[DFT-LDA] ZnGeO2 (Cmc21, No. 36), under 4.5 GPa: computed minimum direct band gap = 2.117 eV
[GLLB-SC] Ga4ScYN6 (Cm, No. 8), +2.4% isotropic strain within the (001) plane: hole eff. mass (directional harmonic avg.) = 1.356 m_e
[DFT (PBE)] GeSi2 (I-4m2, No. 119), +2% [001] uniaxial strain: softest optical mode frequency at q = 0 (negative if unstable) = 99.28 1/cm
[DFT (PBE)] RbP3C5 (Amm2, No. 38): computed E_g = 0.0 eV
[DFT (PBE)] SnLi2F6 (P-31m, No. 162), +1% [11-20] uniaxial strain: strain energy per atom = 0.230 meV/atom, σ (uniaxial, tension positive) = 0.706 GPa
[HSE06@PBE] SnGeSb4Se4Te4, atomically thin sheet (remark: doubtful: the step to a band edge, which was taken from another method's bands, may not hold here): computed minimum direct band gap = 0.329 eV
[DFT (r2SCAN)] NiAs-type ScTe (P63/mmc): cell volume per atom = 26 A^3/atom
[HSEsol] SbTaC2, sheet: computed E_g = 1.6 eV
[DFT (PBE)] AlLaSc2O6 (R3, No. 146), under 12 GPa: electron effective mass = 1.36 m_e
[DFT (PBE)] Sn3Ge3Si2 (P3m1, No. 156): electronic density of states near the Fermi level (within about 0.2 eV) = 0.065 states/eV per atom
[SevenNet-0 (machine-learned potential)] In6P5As (C222): bulk modulus K = 56 GPa
[DFT (PBEsol)] BiGe2SbS5, sheet, +0.75% biaxial strain in its plane (remark: doubtful): conduction band minimum below the vacuum level = 5.1 eV
[GW (G0W0@PBE)] Ge2HfSiN4O2 (P1, No. 1): computed minimum direct band gap = 4.644 eV
[MACE-MPA-0 (machine-learned potential)] InTi3N4 (Pm-3m, No. 221): formation enthalpy = -1.1 eV atom⁻¹
[DFT-LDA] CaF2-type CoSi2: electronic density of states near the Fermi level (within about 0.2 eV) = 0.329 states/eV per atom, average v_F = 7.686 10⁵ m/s
[DFT (PBEsol)] MnO2 (Pa-3, No. 205), FM ordering: formation enthalpy = -1.6 eV atom⁻¹; vs experimental value: MnO2 (pyrolusite, P42/mnm): formation enthalpy = -520.9 kJ/mol (298 K)